Simulation summary

[TASK on r²SCAN+rVV10 geometries] 2H-MoSe2 (P63/mmc) substitutionally doped with ruthenium to 6.7×10²⁰ cm⁻³ (4.17% of the molybdenum sites), no SOC, bulk layered, periodic neutral dopants at the undoped r2SCAN+rVV10 lattice constants, mm2 site (remark: not checked against measurements; another form is close in energy, and other methods may prefer it): calculated Ē_IB − E_VBM of the lowest in-gap impurity band = 0.49 eV, calculated lower edge of the lowest in-gap impurity band relative to the VBM = 0.39 eV, calculated top of the lowest impurity band in the gap above the valence band edge = 0.54 eV, occupation of the lowest impurity band in the band gap = 100 %, ruthenium share of the lowest impurity-derived band in the band gap = 20 %, weight on atoms neighboring Ru of the lowest impurity band in the band gap = 11 %
[TASK on r²SCAN geometries] Zn2SnO4 (P4122) doped with 1.5×10^21 cm^-3 Ce on Sn sites (12.5% substitution), periodically doped with neutral impurities, r2SCAN cell parameters from before doping, excluding SOC (remark: not checked against measurements): calculated Ē_IB − E_VBM of the lowest in-gap impurity band = 2.43 eV, calculated lower edge of the lowest in-gap impurity band relative to the VBM = 2.43 eV, calculated top of the lowest impurity band in the gap above the valence band edge = 2.43 eV, occupation of the lowest impurity band in the band gap = 0.0 %, cerium share of the lowest impurity-derived band in the band gap = 99 %, weight on atoms neighboring Ce of the lowest impurity band in the band gap = 0.0 %